First-principles data

Task: estimate the DFT (r2SCAN) result for Mn5Fe3As4 [P-42m].
Answer: magnetic moment 0.00 Bohr magnetons per atom

Q: What does DFT (r2SCAN) give for a H interstitial defect (H_{i}) in MnNi12Ga2Sb [I4/mmm]?
A: The binding energy (BE) of one additional H atom is 0.21 eV, the V(host + one H atom) − V(host) is 1.5 Å^3, the ΔM_tot of the cell on adding one H atom is -0.95 Bohr magnetons and the loss of net moment upon insertion of a single hydrogen atom is 0.95 Bohr magnetons.

Task: estimate the r2SCAN+rVV10 result for RbW3Te3 [P6_3/m].
Answer: formation energy per atom -0.39 eV atom⁻¹

Q: What does DFT (r2SCAN) give for Sc2Fe3Co(21-31) surface [R-3m]?
A: The surface energy γ is 2.25 J m-2.

Task: estimate the r2SCAN+rVV10 result for Tl6Ti2O7 [R-3].
Answer: hydrogenic acceptor binding energy 82.4 meV, effective Bohr radius of a hydrogenic acceptor 4.2 Å, hydrogenic donor binding energy 29.7 meV, a_B* of a hydrogen-like donor 11.1 Å and effective static dielectric constant seen by a point charge 21.8

Task: estimate the DFT (r2SCAN) result for NaAgBeSiS4(001) surface [I-4].
Answer: surface energy γ 0.53 J m-2

Q: What does DFT (r2SCAN) give for Zn2VO4(001) surface [Imma]?
A: The IP is 5.33 eV.

Task: estimate the hybrid DFT (HSE06) result for BeGeAsP [Cc].
Answer: theoretical energy gap 1.39 eV

Q: What does r2SCAN+rVV10 give for CaLaAsTe [R3m]?
A: The theoretical density is 5.14 g/cm³, the energy relative to competing phases is 53 meV/atom and the atomisation energy per atom is 4.83 eV atom⁻¹.

Q: What does DFT (r2SCAN) give for TiBe3 [P6_3/mmc]?
A: The formation energy per atom is -0.13 eV atom⁻¹.

Task: estimate the DFT (r2SCAN) result for Ti24TaN26 [P3m1].
Answer: theoretical energy gap 0.00 eV

Task: estimate the derived from a search for surface states (r2SCAN) result for BeSiN2 [P-4m2] (remark: may differ on a face or cut of like energy).
Answer: surface-to-bulk band gap ratio (semilocal DFT) 80 %

Q: What does DFT (r2SCAN) give for NaMn4Ge2 [P4/nmm]?
A: The formation energy per atom is -0.16 eV atom⁻¹.

Task: estimate the DFT (r2SCAN) result for Lu2VN2S2 [I41/acd].
Answer: formation energy per atom -1.81 eV atom⁻¹

Task: estimate the a learned potential, on a structure that the potential relaxed and DFT didn't result for LiTe [P-42_1m].
Answer: volume after relaxation with a machine-learning interatomic potential instead of DFT 24.56 Å³/atom, formation energy from a machine-learning potential on its own relaxed structure without DFT relaxation -0.794 eV atom⁻¹ and ΔE_MLIP vs. competing phases (MLIP-relaxed, not DFT-relaxed) 116 meV/atom

Task: estimate the r2SCAN+rVV10 result for PtTe2 [P-3m1].
Answer: shear modulus μ 35 GPa and Young's modulus E 87 GPa